Calculations on an O atom (bonded to 4 Zn; 3.14 Å from the defect) at an O vacancy holding one H (charge -1; as H on metal; the missing O was bonded to 1 In and 3 Zn; nearest metals Zn at 1.9 Å, Zn at 2.0 Å, Zn at 2.1 Å, In at 2.2 Å and Zn at 3.1 Å) in amorphous In-Zn oxide (In:Zn = 1:3) with r2SCAN (remark: not checked against measurements; a learned potential made the glass; it may ionize in a larger cell; metals trap two of the electrons, and in HSE06 such forms are almost never as stable as charge +1; without the cell's charged background, about 0.2 eV higher per unit of positive charge; with the core hole its sign may differ) yield an initial-state O 1s core-level binding energy shift relative to the O average in the defect-free film of 0.11 eV and an initial-state O 1s core-level shift (CLS) from the same atom's binding energy in the pristine structure of 0.17 eV.
With r2SCAN, we obtain for an O atom (bonded to 1 In and 2 Zn; to 2 In and 2 Zn without the defect; 3.64 Å from the defect) at an O vacancy holding two H (charge +2; as one H on metal and a hydroxyl; the missing O was bonded to 1 In and 2 Zn; nearest metals Zn at 1.9 Å, Zn at 2.0 Å, In at 2.2 Å, Zn at 2.7 Å and Zn at 3.1 Å) in amorphous In-Ga-Zn oxide (In:Ga:Zn = 5:1:6) (remark: not checked against measurements; a learned potential made the glass; without the cell's charged background, about 0.2 eV higher per unit of positive charge; with the core hole its sign may differ) an initial-state O 1s core-level binding energy shift relative to the O average in the defect-free film of -0.28 eV and an initial-state O 1s core-level shift (CLS) from the same atom's binding energy in the pristine structure of -0.01 eV.